First-principles data

Crystal	Space group	System	Theory	Lattice constant a [Å]	Lattice constant c [Å]	Mean distance from the doped site to its 18 nearest neighbours [Å]	Change in volume per atom [%]
Ca1 Cu5	P6/mmm	yttrium-on-calcium substitution, 1 in 6	DFT-PBEsol	4.997	4.020	3.086	-0.341